First-principles data

1. Ba3Al2N4 in C2/c, at 300 K: r2SCAN meta-GGA lattice thermal conductivity (a) 1.6 W/(m K), lattice thermal conductivity (b) 2.2 W/(m K), lattice thermal conductivity (c) 2.5 W/(m K)
2. BiCrO4F in #12: r2SCAN meta-GGA volume 16.0 Å³/atom
3. CdZnTeSe in #160: r2SCAN+rVV10 and r2SCAN elastic constant (C11) 84.0 GPa, elastic constant (C12) 39.5 GPa, elastic constant (C13) 34.9 GPa, elastic constant (C33) 91.6 GPa, elastic constant (C44) 15.7 GPa, elastic constant (C14) -6.9 GPa
4. ZnNi2IrO6 in #146: r2SCAN+U and HSE06 electronic permittivity 10.3, ionic permittivity 11.8, refractive index 3.21, birefringence 0.270, reflectance below the gap 0.275, electronic polarisability 18.4 Å³ per formula unit
5. BaPt2S3 in #92: r2SCAN meta-GGA refractive indices for light polarised (across c) 2.661, refractive indices for light polarised (along c) 2.970
6. RbY3F10 in #225: r2SCAN meta-GGA (remark: without LO-TO splitting) highest zone-center phonon 491 cm-1
7. Sr3Y2UP6 in #12, 600 K: r2SCAN+rVV10 lattice thermal conductivity 4.2 W/(m K), isotopically pure lattice thermal conductivity 4.2 W/(m K), lattice thermal conductivity in 100 nm grains 2.8 W/(m K), lattice thermal diffusivity 2.6 mm²/s, isochoric heat capacity 1.61 MJ/(m³ K), heat capacity weighted anharmonic linewidth percent of frequency 1.7
8. WMoSeS3 in #156, 300 K: r2SCAN+rVV10 lattice thermal conductivity 74 W/(m K), isotopically pure lattice thermal conductivity 92 W/(m K), lattice thermal conductivity in 100 nm grains 24 W/(m K), lattice thermal diffusivity 39 mm²/s, isochoric heat capacity 1.91 MJ/(m³ K), heat capacity weighted anharmonic linewidth percent of frequency 0.19
9. AlV2O4 in I41/amd: r2SCAN+U calculated band gap 0.00 eV
10. In2CrVO6 in #146: r2SCAN+U percent change of axes for 1 percent of volume (a) 0.24, percent change of axes for 1 percent of volume (c) 0.51
11. demicheleite-(Cl) (bismuth thiochloride): r2SCAN and r2SCAN+rVV10 electronic permittivity 6.70, ionic permittivity 29.0, refractive index 2.59, birefringence 0.454, reflectance below the gap 0.196, electronic polarisability 12.1 Å³ per formula unit
12. LiAgGa2Te4 in #82: r2SCAN+rVV10 rms displacement along one axis at 298 K (Li) 0.169 Å, rms displacement along one axis at 298 K (Ag) 0.167 Å, rms displacement along one axis at 298 K (Ga) 0.124 Å, rms displacement along one axis at 298 K (Te) 0.126 Å
13. rocksalt rubidium chloride: r2SCAN and r2SCAN+rVV10 static dielectric constant 4.6 [lab value: static permittivity 4.92 (298 K)]
14. HgCd3S4 in #215: r2SCAN+rVV10 and r2SCAN largest shear thickness coupling k2 7.3 %, largest clamped film e31f 0.50 C/m², largest harvesting figure 2.4 GPa
15. CsPO2S in P-1: r2SCAN+rVV10 isochoric specific heat at 298 K 0.409 J/(g K)
16. Ca3MgSn2 in #72: r2SCAN meta-GGA mean on site force constant (Ca) 56 N/m, mean on site force constant (Mg) 53 N/m, mean on site force constant (Sn) 73 N/m
17. SrTiF6 in Fm-3m, holes: HSE06 with spin–orbit coupling (remark: The holes are so heavy that they may hop rather than move in bands, which the calculation assumes) Seebeck coefficient at 600 K (doping 1e+18 per cm³) 895 μV/K, Seebeck coefficient at 600 K (doping 1e+19 per cm³) 697 μV/K, Seebeck coefficient at 600 K (doping 1e+20 per cm³) 498 μV/K, Seebeck coefficient at 600 K (doping 1e+21 per cm³) 299 μV/K
18. WC-type niobium(III) nitride in #187: r2SCAN meta-GGA (remark: without LO-TO splitting) highest zone-center phonon 534 cm-1
19. Hf7ZrO16 in #1, p-type carriers: HSE06 with spin–orbit coupling Seebeck coefficient at 600 K (doping 1e+18 per cm³) 753 μV/K, Seebeck coefficient at 600 K (doping 1e+19 per cm³) 555 μV/K, Seebeck coefficient at 600 K (doping 1e+20 per cm³) 360 μV/K, Seebeck coefficient at 600 K (doping 1e+21 per cm³) 180 μV/K
20. Ag2Cu2TiS4 in I-42m: r2SCAN with spin–orbit coupling undoped conductivity over relaxation time (900 K) 0.00031 ×10¹⁸ per Ω m s
21. Ag2Cr2SnS6 in #12: r2SCAN and PBEsol+U highest polar longitudinal frequency 405 cm-1
22. Ba3WO6 (tribarium tungstate) in #2, electrons in the conduction band: HSE06 with spin–orbit coupling Seebeck coefficient at 600 K (doping 1e+18 per cm³) -652 μV/K, Seebeck coefficient at 600 K (doping 1e+19 per cm³) -454 μV/K, Seebeck coefficient at 600 K (doping 1e+20 per cm³) -262 μV/K, Seebeck coefficient at 600 K (doping 1e+21 per cm³) -102 μV/K
23. Gd2OS2 in #14: r2SCAN meta-GGA rms displacement at 298 K (S, a) 0.087 Å, rms displacement at 298 K (S, b) 0.086 Å, rms displacement at 298 K (S, c) 0.087 Å
24. Hf2ZrN in #65: r2SCAN meta-GGA mean phonon frequency (Hf) 141 cm-1, mean phonon frequency (Zr) 158 cm-1, mean phonon frequency (N) 498 cm-1